First-principles data

Calculations on 90° Shockley partial dislocation with an O interstitial in Si in #227 (Burgers vector 1/6⟨112⟩, line along ⟨110⟩, glide plane (111), core structure: glide set, with the double-period reconstruction, one defect per 15.4 Å of line) with HSE06 on r2SCAN geometries (remark: the same calculation in r2SCAN missed its lab check; may be wrong, to judge by measurements) yield a binding energy to the dislocation in charge state 0 (positive = attractive) of 1.07 eV.
With DFT (PBEsol), we obtain for Mg on Mo's site at the 1/2⟨111⟩ screw dislocation in Mo in Im-3m (Burgers vector 1/2⟨111⟩, line along ⟨111⟩, one defect per 8.1 Å of line) (remark: the same calculation in r2SCAN missed its lab check in other metals) a binding energy to the dislocation (positive = attractive) of 0.36 eV.
With r2SCAN on PBEsol geometries, we obtain for substitutional Sb on the W site at the 1/2⟨111⟩ edge dislocation in W in #229 (Burgers vector 1/2⟨111⟩, line along ⟨112⟩, glide plane (110), one defect per 7.7 Å of line) (remark: this method missed its lab check) a binding energy to the dislocation (positive = attractive) of 1.89 eV.
Calculations on Cu_Rh at the 60° 1/2⟨110⟩ dislocation in Rh in #225 (Burgers vector 1/2⟨110⟩, line along ⟨110⟩, glide plane (111), one defect per 8.0 Å of line) with r2SCAN on PBEsol geometries (remark: this method missed its lab check in other metals) yield a binding energy to the dislocation (positive = attractive) of 0.36 eV.
Calculations on N_C at the Si-core 90° Shockley partial in the basal plane of C1 Si1 in #186 (4H polytype, Burgers vector 1/3⟨1-100⟩, line along ⟨11-20⟩, glide plane (0001), core structure: glide set, with the double-period reconstruction, one defect per 12.3 Å of line) with DFT (r2SCAN) (remark: this method missed its lab check in Si) yield a dislocation binding energy for a Fermi level 0.48 eV above the valence band maximum, positive if attractive of 0.36 eV and a dislocation binding energy for a Fermi level 2.4 eV above the valence band maximum, positive if attractive of 0.36 eV.
Calculations on Na on Ga's site at the threading mixed (a+c) dislocation in GaN in P63mc (Burgers vector 1/3⟨11-23⟩, line along [0001], glide plane (1-100), lowest core structure found, one defect per 10.4 Å of line) with dielectric-dependent r2SCAN hybrid on r2SCAN geometries (remark: the same calculation in r2SCAN missed its lab check in Si; may not be converged with the cell's size) yield an E$_b$ to the dislocation (E$_b$ > 0 attractive), E$_F$ at midgap, q$_{core}$ = 0, q$_{bulk}$ = -2 of 2.93 eV.
Calculations on Ge-site Al impurity at the 30-degree Shockley partial dislocation in Ge in #227 (Burgers vector 1/6⟨112⟩, line along ⟨110⟩, glide plane (111), core structure: glide set, with its core atoms paired along the line, one defect per 16.1 Å of line) with DFT (r2SCAN) (remark: this method missed its lab check in Si) yield a dislocation binding energy for a Fermi level 0.09 eV above the valence band maximum, positive if attractive of 0.22 eV and a dislocation binding energy for a Fermi level 0.23 eV above the valence band maximum, positive if attractive of 0.22 eV.
Calculations on interstitial Cl at the 60° dislocation with Burgers vector b = 1/2⟨110⟩ in Cu in #225 (Burgers vector 1/2⟨110⟩, line along ⟨110⟩, glide plane (111), one defect per 7.6 Å of line) with r2SCAN on PBEsol geometries (remark: this method missed its lab check) yield a binding energy to the dislocation (positive = attractive) of 2.14 eV.
With DFT (PBEsol), we obtain for interstitial Ru at the basal ⟨a⟩ edge dislocation in Ru in P63/mmc (Burgers vector 1/3⟨11-20⟩, line along ⟨1-100⟩, glide plane (0001), one defect per 9.3 Å of line) (remark: the same calculation in r2SCAN missed its lab check in other metals; may not be converged with the cell's size) a binding energy to the dislocation (positive = attractive) of 8.13 eV.
With dielectric-dependent r2SCAN hybrid on r2SCAN geometries, we obtain for Cr substituting for Ga at the As core of a 30° Shockley partial in gallium arsenide GaAs in #216 (Burgers vector 1/6⟨112⟩, line along ⟨110⟩, glide plane (111), core structure: glide set, with its core atoms paired along the line, one defect per 16.0 Å of line) (remark: the same calculation in r2SCAN missed its lab check in Si; includes the potential of a charged line, which depends on the cell) a binding energy to the dislocation in charge state -1 (positive = attractive) of 1.13 eV.
With DFT (PBEsol), we obtain for substitutional Mn on the Ta site at the 1/2⟨111⟩ edge dislocation in Ta in #229 (Burgers vector 1/2⟨111⟩, line along ⟨112⟩, glide plane (110), one defect per 8.0 Å of line) (remark: the same calculation in r2SCAN missed its lab check) a binding energy to the dislocation (positive = attractive) of 0.73 eV.
Calculations on chlorine interstitial at an edge dislocation with Burgers vector b = 1/2⟨110⟩ in Ir in #225 (Burgers vector 1/2⟨110⟩, line along ⟨112⟩, glide plane (111), one defect per 9.4 Å of line) with DFT (PBEsol) (remark: the same calculation in r2SCAN missed its lab check in other metals) yield a binding energy to the dislocation (positive = attractive) of 6.21 eV.
With r2SCAN on RPBE geometries, we obtain for Os on Co's site at the basal ⟨a⟩ edge dislocation in Co in P63/mmc (Burgers vector 1/3⟨11-20⟩, line along ⟨1-100⟩, glide plane (0001), one defect per 8.7 Å of line) (remark: this method missed its lab check in other metals; this method wrongly puts fcc cobalt below hcp) a binding energy to the dislocation (positive = attractive) of 0.12 eV.
Calculations on interstitial He at the 60° dislocation with Burgers vector b = 1/2⟨110⟩ in Al in #225 (Burgers vector 1/2⟨110⟩, line along ⟨110⟩, glide plane (111), one defect per 8.5 Å of line) with DFT (PBEsol) (remark: the same calculation in r2SCAN missed its lab check) yield a binding energy to the dislocation (positive = attractive) of 1.09 eV.
Calculations on Al_Ti at the prismatic ⟨a⟩ edge dislocation in Ti in #194 (Burgers vector 1/3⟨11-20⟩, line along [0001], glide plane (1-100), one defect per 9.2 Å of line) with DFT (PBEsol) (remark: the same calculation in r2SCAN missed its lab check in other metals) yield a binding energy to the dislocation (positive = attractive) of 0.06 eV.
Calculations on substitutional Mn on the Fe site at the 1/2⟨111⟩ edge dislocation in Fe in #229 (Burgers vector 1/2⟨111⟩, line along ⟨112⟩, glide plane (110), one defect per 7.0 Å of line) with r2SCAN on RPBE geometries (remark: this method missed its lab check; relaxed with another moment than this method's; functionals differ widely in iron) yield a binding energy to the dislocation (positive = attractive) of 0.25 eV.